DFT results

the gas-phase dissociative ionization e⁻ + Ru(dmbd)(CO)2 → Ru(CO)2 + dmbd⁺ + 2 e⁻ (dmbd: 2,3-dimethylbutadiene) was studied in r2SCAN-D4//ωB97X-D3(BJ) (remark: not checked against measurements), where its thermochemical threshold Eth(0 K) equals 11.01 eV.
Within B2GP-PLYP-D3(BJ)//ωB97X-D3(BJ), electron-impact polar dissociation of SbF gas to F⁻ + Sb⁺ (remark: not checked against measurements; an atom's spin-orbit lowering may be too small) is found to have a thermochemical threshold Eth(0 K) of 9.37 eV.
the gas-phase electron-impact dissociative ionization e + CrOCl4 → CrCl4⁺ + O + 2e was studied in r2SCAN-D4//ωB97X-D3(BJ) (remark: not checked against measurements), where its thermochemical threshold Eth(0 K) equals 12.35 eV.
the process LaOCl(g) + e⁻ → LaO(g) + Cl⁺(g) + 2e⁻ was studied in r2SCAN-D4//ωB97X-D3(BJ) (remark: not checked against measurements), where its thermochemical threshold Eth(0 K) equals 18.01 eV.
the gas-phase dissociative ionization e⁻ + OiPr → Me2CO⁺ + H + 2 e⁻ (parent molecule: isopropoxyl radical) was studied in CCSD(T)//ωB97X-D3(BJ) (remark: not checked against measurements), where its thermochemical threshold Eth(0 K) equals 10.10 eV.
Within B2GP-PLYP-D3(BJ)//ωB97X-D3(BJ), the gas-phase dissociative ionization e⁻ + SnMeF3 → SnMeF2⁺ + F + 2 e⁻ (remark: not checked against measurements) is found to have a thermochemical threshold Eth(0 K) of 13.18 eV.
the gas-phase dissociative ionization e⁻ + MoH2 → MoH⁺ + H + 2 e⁻ was studied in ωB97M-V//ωB97X-D3(BJ) (remark: not checked against measurements), where its thermochemical threshold Eth(0 K) equals 9.92 eV.
the dissociative attachment process e + RhOI → I + RhO⁻ in the gas phase was studied in ωB97M-V//ωB97X-D3(BJ) (remark: not checked against measurements), where its thermochemical threshold Eth(0 K) equals 0.91 eV.
Within B2GP-PLYP-D3(BJ)//ωB97X-D3(BJ), the gas-phase dissociative electron attachment e⁻ + ScCl2Br → ScCl2⁻ + Br (remark: not checked against measurements) is found to have a thermochemical threshold Eth(0 K) of 3.04 eV.
electron-impact polar dissociation of PtH gas to H⁻ + Pt⁺ was studied in PBE0-D3(BJ)//ωB97X-D3(BJ) (remark: not checked against measurements), where its thermochemical threshold Eth(0 K) equals 11.79 eV.
the gas-phase dissociative ionization e⁻ + AlCl(OSiH3) → Al(OSiH3)⁺ + Cl + 2 e⁻ was studied in r2SCAN-D4//ωB97X-D3(BJ) (remark: not checked against measurements), where its thermochemical threshold Eth(0 K) equals 11.96 eV.
Within CCSD(T)//ωB97X-D3(BJ), the gas-phase dissociative ionization e⁻ + Si(iPr)F2 → Si(iPr)F⁺ + F + 2 e⁻ (remark: not checked against measurements) is found to have a thermochemical threshold Eth(0 K) of 13.57 eV.
Within PBE0-D3(BJ)//ωB97X-D3(BJ), the gas-phase dissociative electron attachment e⁻ + Ir(hfac)(CO)2 → Ir(CO)2 + hfac⁻ (hfac: hexafluoroacetylacetonato) (remark: not checked against measurements) is found to have a thermochemical threshold Eth(0 K) of 0.71 eV.
Within B2GP-PLYP-D3(BJ)//ωB97X-D3(BJ), the gas-phase dissociative ionization e⁻ + PH2(tBu) → PH(tBu)⁺ (rearranged) + H + 2 e⁻ (remark: not checked against measurements) is found to have a thermochemical threshold Eth(0 K) of 10.01 eV.
the process SnOCl2(g) + e⁻ → SnCl2(g) + O⁺(g) + 2e⁻ was studied in ωB97M-V//ωB97X-D3(BJ) (remark: not checked against measurements), where its thermochemical threshold Eth(0 K) equals 15.97 eV.
Within ωB97M-V//ωB97X-D3(BJ), the gas-phase dissociative electron attachment e⁻ + Zr(tBu)Cl3 → ZrCl3 + tBu⁻ (remark: not checked against measurements) is found to have a thermochemical threshold Eth(0 K) of 2.75 eV.
Within CCSD(T)//ωB97X-D3(BJ), the gas-phase dissociative ionization e⁻ + ZrCpH3 → ZrH3 + Cp⁺ + 2 e⁻ (remark: not checked against measurements) is found to have a thermochemical threshold Eth(0 K) of 13.21 eV.
the gas-phase ion-pair formation e⁻ + Al(vinyl)Cl → AlCl⁻ + C2H3⁺ + e⁻ was studied in ωB97M-V//ωB97X-D3(BJ) (remark: not checked against measurements), where its thermochemical threshold Eth(0 K) equals 10.09 eV.
Within PBE0-D3(BJ)//ωB97X-D3(BJ), the process SiBr2(g) + e⁻ → SiBr(g) + Br⁺(g) + 2e⁻ (remark: not checked against measurements) is found to have a thermochemical threshold Eth(0 K) of 15.44 eV.
Within PBE0-D3(BJ)//ωB97X-D3(BJ), the gas-phase dissociative ionization e⁻ + C4F10 → n-C3F7 + CF3⁺ + 2 e⁻ (parent molecule: decafluorobutane) is found to have a thermochemical threshold Eth(0 K) of 12.66 eV.
the process e⁻ + La(NH2)2 → La(NH2) + NH2⁻ (dissociative attachment, gas phase) was studied in PBE0-D3(BJ)//ωB97X-D3(BJ) (remark: not checked against measurements), where its thermochemical threshold Eth(0 K) equals 3.28 eV.
Within B2GP-PLYP-D3(BJ)//ωB97X-D3(BJ), the gas-phase ion-pair formation e⁻ + SiF3(NEtMe) → SiF2(NEtMe)⁺ + F⁻ + e⁻ (remark: not checked against measurements) is found to have a thermochemical threshold Eth(0 K) of 10.53 eV.
Within PBE0-D3(BJ)//ωB97X-D3(BJ), the gas-phase dissociative ionization e⁻ + GaMe2Et → GaMe2⁺ + C2H5 + 2 e⁻ (remark: not checked against measurements) is found to have a thermochemical threshold Eth(0 K) of 8.79 eV.
the electron-induced dipolar dissociation of gaseous CF3CHF into F⁻ and rearranged CF3CH⁺ (parent molecule: 1,2,2,2-tetrafluoroethyl radical) was studied in B2GP-PLYP-D3(BJ)//ωB97X-D3(BJ) (remark: not checked against measurements), where its thermochemical threshold Eth(0 K) equals 9.41 eV.